crystal  symmetry  case  method  remark  axial ⁶¹Ni hyperfine coupling b (A∥ = a + 2b) [MHz]
baddeleyite-type HfO$_2$  -  Ni interstitial, charge -1, spin 1/2, about C1 symmetry, nucleus: Ni with 3 O at 1.94 to 2.14 Å and 5 Hf at 2.56 to 2.71 Å, part of the defect and with the most spin  r²SCAN on HSE06 geometries  transition-metal guests' couplings missed their lab check; this charge is never the stable one; the orbital term is left out, and may be large  35.3
wurtzite GaN  P63mc  Ni on Ga's site, charge 0, spin 3/2, about C3v symmetry, nucleus: Ni with 4 N at 1.94 to 1.95 Å, part of the defect and with the most spin  HSE06  transition-metal guests' couplings missed their lab check; the orbital term is left out, and may be large  0.80
bixbyite In$_2$O$_3$  Ia$\bar{3}$, No. 206  Ni substituting for In, charge 0, spin 1/2, on the In site with 6 O at a mean 2.18 Å, about Ci symmetry, nucleus: Ni with 6 O at 1.96 to 2.18 Å, part of the defect and with the most spin  PBEsol on HSE06 geometries  transition-metal guests' couplings missed their lab check; the orbital term is left out, and may be large  -61.9
Si-I  -  substitutional Ni dopant, charge -1, spin 1/2, about Cs symmetry, nucleus: Ni with 4 Si at 2.23 to 2.27 Å, part of the defect and with the most spin  r²SCAN on HSE06 geometries  transition-metal guests' couplings missed their lab check; not the lowest state that a search found; the ground state is unsure; the orbital term is left out, and may be large  27.6
β-Ga$_2$O$_3$  C2/m, No. 12  Ni substituting for Ga, charge 0, spin 1/2, on the Ga site with 6 O at a mean 2.00 Å, about C1 symmetry, nucleus: Ni with 6 O at 1.89 to 2.12 Å, part of the defect and with the most spin  r²SCAN on HSE06 geometries  transition-metal guests' couplings missed their lab check; the orbital term is left out, and may be large  -65.6